Simulation summary

DFT-HSE06 predicts that a HfNbCN(11-20) slab in P3m1 (slab thickness = 4.7 Å) (remark: doubtful: it includes the strain energy of another functional's geometry) has a surface energy per unit area of 3.10 J m-2. DFT-HSE06 predicts that a substitutional Ag impurity at the Zn site (Ag_Zn) in Zn2Sn2PAs3 in C2 (substitution level 1/12) has a calculated largest Eg near the Fermi energy of 0.762 eV and a calculated energy gap between occupied and unoccupied states of 0.000 eV. DFT-PBEsol predicts that Na incorporated on the Co sublattice in B2 CoGa (1 out of 16) has a substitution energy of 2.45 eV. DFT-r2SCAN predicts that Ti6Bi2P in P-62m has an enthalpy of formation of -0.57 eV atom⁻¹. PET-MAD-S 1.6 (machine-learned potential) gives Y4ZnPdAu2Al8 in Cm a K0 of 88 GPa. DFT (LDA) predicts that a (010) film of CrPt5 (about 12 Å thick) has a work function of 5.71 eV. AM05 gives a substitutional Hf impurity at the Sc site (Hf_Sc) in rock-salt scandium monosulfide in Fm-3m (substitution level 1/16) a D(E) averaged from about 0.4 eV below to about 0.4 eV above EF of 0.558 states/eV per atom. DD-r2SCANH predicts that FrMnBr3 in P63/mmc (remark: not the ground state) has a calculated largest Eg near the Fermi energy of 5.614 eV, a calculated energy gap between occupied and unoccupied states of 5.614 eV and a highest spin magnetic moment among all atomic sites of 4.602 Bohr magnetons. HSE03 gives a Hf4C2SiGe(11-20) slab in P-6m2 (slab thickness = 8.1 Å) a work function of 3.37 eV. DFT-PBEsol predicts that bct silicon in I4/mmm (remark: doubtful: the gap is so narrow that the bands may be crossed or inverted) has a calculated band gap of 0.14 eV. Measurements on Si (Fd-3m) find a band gap of 1.11 eV (298 K). r2SCAN+SOC gives Sr2MgPt2Sn3 in Cm (remark: doubtful: it includes the strain energy of another functional's geometry) an enthalpy of formation of -0.79 eV atom⁻¹. HSE12 predicts that the (100) surface of CsCaMnCl6 in C2 (10.4 Å film) has a net magnetic moment μ of 0.44 μ_B/atom. HISS gives a VRu3(10-10) slab in P63/mmc (slab thickness = 9.3 Å) a calculated band gap of 0.00 eV. DFT-PBEsol predicts that a lanthanum vanadate(100) slab in P4/nbm (slab thickness = 5.7 Å) has an ionization potential (IP) of 7.06 eV. PBEsol+SOC gives the (110) surface of Rb2VF2Cl4 in C2/m (5.6 Å film) a highest spin magnetic moment among all atomic sites of 0.935 Bohr magnetons and a maximum absolute site-resolved orbital moment m_orb of 0.039 Bohr magnetons. DFT-r2SCAN gives a substitutional Cl impurity at the O site (Cl_O) (next to 2 Y) in barium yttrium oxide in Cmcm (substitution level 1/16) a unit cell dimension a of 3.418 Å, a unit cell dimension b of 11.36 Å, a c lattice constant of 11.77 Å, a ⟨d⟩ from the doped site to its 2 NNs of 2.631 Å and a change in cell volume per atom of 3.294 %. r2SCAN+D3(BJ)+SOC predicts that LaCu2Zn4 in I4/mmm has an enthalpy of formation of -0.21 eV atom⁻¹. DFT-PBEsol gives the (100) surface of Ni4Cu5 in I4/mmm (11.2 Å film) a D(E) averaged from about 0.2 eV below to about 0.2 eV above EF of 1.112 states/eV per atom, a degree of spin polarisation around EF of -49.59 % and a highest spin magnetic moment among all atomic sites of 0.605 Bohr magnetons. DFT-HSE06 predicts that S substituting for Cl in Rb2TiCl4Br2 in I4/mmm (1 in 16) has a unit cell dimension a of 7.387 Å, a c lattice constant of 10.29 Å, a mean dopant–nearest-neighbour distance of 2.287 Å and a change in cell volume per atom of 0.528 %. DFT (LDA) gives Ti2Ni in Fd-3m (remark: doubtful: it includes the strain energy of another functional's geometry) an enthalpy of formation of -0.27 eV atom⁻¹. In the lab, it shows a formation enthalpy of -0.289 eV/atom (298 K). PET-MAD-S 1.6 (machine-learned potential) gives ordered Mg0.5Zn0.5Te in Pmn21 a mean atomic volume of 31.0 A^3/atom. N12 predicts that neutral antisite W on the Ni sublattice (W_Ni) in WMoRuNi in Pmmm (32-atom supercell) has a D(E) averaged from about 0.4 eV below to about 0.4 eV above EF of 0.752 states/eV per atom. DFT-r2SCAN predicts that Cd3AsCl2Br in Pm has a unit cell dimension a of 7.037 Å, a unit cell dimension b of 4.490 Å and a c lattice constant of 7.412 Å. HISS gives neutral antisite Ni on the Ge sublattice (Ni_Ge) (6-fold site) in Y3Ni7Ge4 in C2/m (28-atom supercell) a D(E) averaged from about 0.4 eV below to about 0.4 eV above EF of 0.442 states/eV per atom. DFT-r2SCAN gives NbMoO4 in I-4m2 a unit cell dimension a of 3.979 Å and a c lattice constant of 8.541 Å. DFT-r2SCAN predicts that BaZn3Al4 in P4/mmm (remark: doubtful) has a D(E) averaged from about 0.4 eV below to about 0.4 eV above EF of 0.315 states/eV per atom. rev-vdW-DF2 gives a substitutional Ti impurity at the Al site (Ti_Al) (site 1 of 2) in D022 tantalum trialuminide (x_Ti = 6.67%) a D(E) averaged from about 0.4 eV below to about 0.4 eV above EF of 0.291 states/eV per atom. DFT-r2SCAN gives a neutral B interstitial in Ti3Al in I4/mmm (36-atom cell) a D(E) averaged from about 0.4 eV below to about 0.4 eV above EF of 0.960 states/eV per atom. DFT-HSE06 gives a (11-20)-cut slab of NiSn (thickness ≈ 14 Å, Ge substituted for the outermost Sn) a work function of 4.52 eV. r2SCAN+SOC predicts that Si6C in I-4m2 has a D(E) averaged from about 0.4 eV below to about 0.4 eV above EF of 0.036 states/eV per atom. DFT-HSE06 predicts that a neutral U vacancy (Vac_U) in UVC2 in Pnma (32-atom supercell) (remark: doubtful: the average over energy may be far from the value at the Fermi level itself, and can even change the other way) has a D(E) averaged from about 0.4 eV below to about 0.4 eV above EF of 0.491 states/eV per atom. DFT-r2SCAN predicts that a substitutional O impurity at the F site (O_F) (4-fold site) in Rb2KMnF6 in I4/m (substitution level 1/18) has a cell spin magnetic moment of 11 Bohr magnetons and a highest spin magnetic moment among all atomic sites of 3.441 Bohr magnetons.